{"compound": "intermetallic Ti2FeIr", "space_group": "P4/mmm, #123", "system": "neutral missing Ti atom (VTi), supercell of 32 atoms", "method": "PBEsol+DMFT", "largest lasting moment of a d shell in the paramagnet [μB]": 0.541, "largest instantaneous moment of a d shell [μB]": 1.750}
{"compound": "intermetallic YRhZn4", "space_group": "F-43m, #216", "system": "substitutional Sc impurity at the Y site (ScY), 1 of 4 replaced", "method": "PBEsol+DMFT", "largest lasting moment of a d shell in the paramagnet [μB]": 0.000, "largest instantaneous moment of a d shell [μB]": 1.120}